[PET-OMat-S (machine-learned potential)] BaBi₂O₆ (space group P3̄1m, trigonal): volume = 18.3 A^3/atom
[hybrid DFT (HSE06)] ordered TaAl₀.₅Ga₀.₅B (space group Pm, monoclinic): volume = 12.5 A^3/atom
[DFT (r2SCAN)] ordered Cd₀.₂₅Zn₀.₇₅O (space group P4̄m2, tetragonal): volume = 12.8 A^3/atom
[HISS] Ga₂NAs (space group P3m1, trigonal): volume = 16.3 A^3/atom
[DFT (r2SCAN)] IrPt₄Al₅ (space group P4/m, tetragonal): volume = 14.2 A^3/atom
[AM05] ordered Mg₀.₅Zn₀.₂₅Cd₀.₂₅Te (space group Pm, monoclinic), biaxial ε∥ = -2.4%, (001) plane: volume = 32.5 A^3/atom
[HISS] Mg₄Pt₃AuAl₂ (space group C2, monoclinic): volume = 17.7 A^3/atom
[hybrid DFT (HSE06)] Co₂NiAl₃ (space group P4/mmm, tetragonal): volume = 11.3 A^3/atom
[DFT-PBEsol] Ta₂CoIr₃ (space group R3̄m, rhombohedral): volume = 14.8 A^3/atom
[PET-OMAD-S+D3(BJ) (machine-learned potential)] kesterite-type copper zinc germanium sulfide: volume = 17.6 A^3/atom
[r2SCAN+SOC] Ga3AlAsSb3 (space group P3m1), -2% uniaxial strain along [11-20]: volume = 27.2 A^3/atom
[MS-B86bl] RuNi (space group P3̄m1, trigonal): volume = 12.2 A^3/atom